| formula | system | theory | remark | result |
|---|---|---|---|---|
| Si(110) at 1 ML H coverage (one H on every top-layer Si) | reaction SiH4 → SiH3* + H* (opening one of the surface's Si-Si bonds), surface cell area 1.25 nm², p = 10 Pa | transition-state theory on optB88-vdW//r2SCAN+rVV10 | r2SCAN+rVV10 missed its lab check on sticking probabilities; the product can fall back, so it assumes a further step that takes 1 s; with estimated vibrations | log10 of the net rate per site in s⁻¹, ignoring competing reactions (150 °C) -26.7; log10 of the net rate per site in s⁻¹, ignoring competing reactions (250 °C) -21.3; log10 of the net rate per site in s⁻¹, ignoring competing reactions (350 °C) -19.0; log10 of the net rate per site in s⁻¹, ignoring competing reactions (450 °C) -18.0 |
| NEt3 adsorbed on dried amorphous SiO2, with strained, exposed Si and 1.4 free OH per nm² | molecularly adsorbed at 0.69 per nm² | ωB97M-V//r2SCAN+rVV10 | the same calculation in r2SCAN+rVV10 missed its lab check; one small patch, and a learned potential made the glass; the surface is metastable, as it has a lower form | adsorption energy (negative if bound) -1.89 eV |
| random zinc-blende Ga0.5In0.5As alloy | - | DFT-r2SCAN | - | lattice constant a 5.887 Å; mean As-Ga bond length 2.478 Å; mean As-In bond length 2.626 Å |
| aqueous hydrolysis of the silicon model compound SiH2(OH)-SiF3 at the Si-Si bond | associative reaction in pure water with 3 more waters included explicitly | ωB97M-V/C-PCM//B3LYP-D4 | this method missed its lab check; the change with temperature is unreliable | log10 of the Eyring rate per bond in s⁻¹ (80 °C, in pure water) 3.0; log10 of the Eyring rate per bond in s⁻¹ (160 °C, in pure water) 3.4 |
| O at the Σ9 (114)[1-10] symmetric tilt grain boundary in bcc Mo | 1.19 solute atoms per nm² | DFT-r2SCAN | this method missed its lab check | segregation energy from its most stable site in bulk Mo (negative if bound) (most stable site) -2.42 eV |
| amorphous HfO2 with 6.7 OH per nm² | reaction O-H* + Ru(EtCp)2 → O-Ru(EtCp)* + EtCpH (Ru(EtCp)2 = bis(ethylcyclopentadienyl)ruthenium) at a full inhibitor layer of (dimethylamino)trimethylsilane (bound by SiMe3(NMe2) + H* → SiC3H9* + C2H7N; 2.5 per nm²), 1.19 nm² cell | HSE06-D3(BJ)//r2SCAN+rVV10 | not checked against measurements; an unconfirmed saddle; one patch of a glass that a learned potential made | transition-state energy (relative to the separated reactants) 2.38 eV; activation barrier (from the adsorbed state) 3.39 eV; shift of the transition-state energy by the inhibitor (inhibited less uninhibited surface, each at its best site) 1.66 eV |
| bcc W(110) capped with a thin melt-quenched WO3 layer | film areal density 42×10¹⁴ cm⁻², averaged over 2 structural models, A = 114 Å² | r2SCAN + Boltzmann transport | this method missed its lab check; a learned potential made the layer | diffuseness 1 - p of electron scattering (share of drift momentum lost, 0 if specular) 0.654; added resistivity times thickness per surface of a thick film (averaged over current directions) 9.51 μΩ cm nm; added resistivity times thickness per surface of a thick film (current along [001]) 12.60 μΩ cm nm; added resistivity times thickness per surface of a thick film (current along [1-10]) 6.43 μΩ cm nm |
| dissociation of adsorbed OH into adsorbed H and O on Rh(111) | - | r2SCAN+rVV10//rev-vdW-DF2 | not checked against measurements; the slab's lower magnetic state isn't used | reaction energy (each species adsorbed separately) -0.29 eV |
| CH3* → CH2* + H* on the Si-terminated Mo3Si(110) surface | - | rev-vdW-DF2 | this method missed its lab check | activation barrier from the adsorbed reactant 0.87 eV |
| the gas-phase dissociative electron attachment e⁻ + SnCl2(CO) → SnCl2⁻ + CO | - | B2GP-PLYP-D3(BJ)//ωB97X-D3(BJ) | not checked against measurements | thermochemical threshold energy at 0 K -1.36 eV |
| amorphous InZnO_x (In/Zn = 1/2) | Zn atom (bonded to 4 O; 3.58 Å from the defect) at interstitial H (charge +1; as a hydroxyl; nearest metals Zn at 2.5 Å, Zn at 2.6 Å, In at 2.6 Å, In at 2.6 Å and Zn at 2.8 Å) | DFT-r2SCAN | not checked against measurements; a learned potential made the glass; without the cell's charged background, about 0.2 eV higher per unit of positive charge; with the core hole its sign may differ | initial-state Zn 1s binding-energy shift (relative to its element's mean in the defect-free film) 0.10 eV; initial-state Zn 1s binding-energy shift (relative to the same atom without the defect) 0.07 eV |
| Ti-doped t-ZrO2 (P42/nmc, 6.25% Ti on cation sites) | coherent with the (111) plane of the polar phase at +3% biaxial strain, in its own most stable orientation, one SQS supercell (Zr30Ti2O64) | HSE06 on r2SCAN+rVV10 geometries | not checked against measurements; the polar phase is strongly distorted; the tetragonal cell is distorted, and is tetragonal only on average | highest filled level relative to the polar Pca21 film's (aligned at the anions) -0.07 eV; lowest empty level relative to the polar Pca21 film's (aligned at the anions) 0.30 eV |
| amorphous form of InGaZnO4 | O atom (bonded to 1 Ga and 3 Zn; 3.16 Å from the defect) at interstitial H (charge -1; as a hydroxyl; nearest metals Zn at 2.5 Å, Zn at 2.6 Å, In at 2.6 Å, In at 2.8 Å and Ga at 2.9 Å) | LAK on r2SCAN geometries | such values missed their lab check; a learned potential made the glass; metals trap two of the electrons, and in HSE06 such forms are almost never as stable as charge +1; includes a lasting rearrangement of the glass | quadrupole coupling C_Q of ¹⁷O -2.19 MHz |
| the gas-phase dissociative electron attachment e⁻ + TiCl2(OEt) → TiCl2 + OEt⁻ | - | r2SCAN-D4//ωB97X-D3(BJ) | not checked against measurements | thermochemical threshold energy at 0 K 3.07 eV |
| one Ne atom on free-standing pristine monolayer 1T-HfS2 | - | r2SCAN+rVV10 | bonds of the sheet break open; may not be converged | zero-point correction to the energy relative to the free gas (at the transition state for passing through) 0.037 eV |
| magnesium-doped tetragonal ZrO2 (space group P42/nmc) with Mg on 6.25% of its cation sites and compensating vacancies on 3.12% of its O sites | σ = 0, single SQS configuration, Zr30Mg2O62 | DFT-PBEsol | not checked against measurements | shortest edge of the pseudocubic cell 5.067 Å; middle edge of the pseudocubic cell 5.071 Å; longest edge of the pseudocubic cell 5.145 Å |
| dissociation step Al(N(CH3)2)2Cl(ad) → Al(N(CH3)2)2(ad) + Cl(ad) on the Al/Rh-terminated RhAl(110) slab | - | r2SCAN+rVV10//rev-vdW-DF2 | this method puts whole depositions too far uphill | reaction energy (each species adsorbed separately) 0.13 eV |
| gaseous Ge(OMe)4 | name: tetramethoxygermane | ωB97M-V//ωB97X-D3(BJ) | - | O 2p share of the extra electron's orbital in the relaxed anion 34 %; Ge 4p share of the extra electron's orbital in the relaxed anion 26 %; Ge 4s share of the extra electron's orbital in the relaxed anion 25 %; C 2p share of the extra electron's orbital in the relaxed anion 5 %; root-mean-square radius of the extra electron's orbital in the relaxed anion 1.9 Å |
| clean Cu(111) | reaction Ru(tmm)(CO)3 → Ru(CO)3* + tmm* (Ru(tmm)(CO)3 = tricarbonyl(trimethylenemethane)ruthenium) at a full inhibitor layer of aniline (bound by aniline → C6H6N* + ½ H2; 5.4 per nm²), surface cell area 1.48 nm², p = 10 Pa | transition-state theory on r2SCAN+rVV10 | not checked against measurements; a structure isn't fully relaxed; a surface atom is drawn up, over an unknown barrier; from a constrained structure, not a true saddle; its electronic state is in doubt; the final products' energy is unknown; with estimated vibrations | log10 of the net rate per site in s⁻¹, ignoring competing reactions (150 °C) -39.9; log10 of the net rate per site in s⁻¹, ignoring competing reactions (250 °C) -32.3; log10 of the net rate per site in s⁻¹, ignoring competing reactions (350 °C) -27.2 |
| Au2 cluster adsorbed on clean MgO(100) | lowest-lying isomer found, unreacted with the support | DFT-PBEsol | the same calculation in r2SCAN+rVV10 missed its lab check | binding energy per atom against isolated adatoms (positive if bound) 1.03 eV; energy to detach one atom as an isolated adatom 2.06 eV; energy per atom relative to the bulk metal 1.53 eV; binding energy per atom against free atoms (positive if bound) 2.20 eV |
| magnesium and tantalum co-doped AlN, hexagonal BN-like polymorph with planarity enforced, 16.7% and 8.33% of cation sites respectively | σ = 0, single SQS configuration, Al36Mg8Ta4N48 | r2SCAN+rVV10 | not checked against measurements | lattice constant a 3.368 Å; lattice constant c 4.186 Å |
| CoCp(CO)2 adsorbed on AlN(0001), with NH2 on three in four of the top Al atoms and NH3 on the rest | molecularly adsorbed at 1.00 per nm² | r2SCAN+rVV10 | not checked against measurements; the slab has an unscreened polarization field | adsorption energy (negative if bound) -0.61 eV |
| gas-phase reaction Mo(OiPr)4 → MoH(OiPr)3 + Me2CO | - | ωB97M-V//PBE0-D3(BJ) | not checked against measurements; a ground state's spin is unsure | activation enthalpy at 298 K (one step) 113.0 kJ/mol; Gibbs energy of activation at 298 K and 1 bar (one step) 116 kJ/mol; Gibbs energy of activation at 500 K and 1 bar (one step) 117 kJ/mol; Gibbs energy of activation at 700 K and 1 bar (one step) 117 kJ/mol |
| CH3O adsorbed on Ru(0001) | 1.02 nm² of surface per periodic cell | RPBE//rev-vdW-DF2 | - | mean formation energy per adsorbate (8.8 per nm², against CH4(g), H2O(g) and H2(g)) 1.71 eV; mean formation energy per adsorbate (9.8 per nm², against CH4(g), H2O(g) and H2(g)) 1.91 eV; mean formation energy per adsorbate (10.8 per nm², against CH4(g), H2O(g) and H2(g)) 2.12 eV; mean formation energy per adsorbate (11.8 per nm², against CH4(g), H2O(g) and H2(g)) 2.30 eV |